| formula | space group | case | functional | ρ [g/cc] | mean NN distance [Å] | a-axis length [Å] | c [Å] | mean nearest-neighbour (NN) distance of strontium for a coordination number of 3 [Å] |
|---|---|---|---|---|---|---|---|---|
| ordered Ba0.5Sr0.5CaNCl | R3m, no. 160 | 1 + 1 superlattice | DFT-PBE | 3.755 | 2.664 | 3.822 | 42.36 | 2.580 |